First-principles data

crystal, system, theory, average length of the stretching bonds [Å], longitudinal interatomic force constant (Cartesian IFC) of the bond [eV/Å²], hydrogen-to-oxygen distance in the hydrogen bond [Å]
"SiO₂(101) (α-cristobalite, 4.9 single silanols/nm²)", "band of the O-H stretch of weakly hydrogen-bonded OH bonded to Si (the lower in wavenumber of 2 such; 3 modes per cell) at the reacting site before the step O-SiMe3* + Al2Me6 → O-Al2Me5* + SiMe4 (earlier: SiMe3(NMe2) binds at O-H and loses NMe2 as HNMe2), 1.6 nm² cell", r2SCAN+rVV10, 0.968, 47.0, 2.31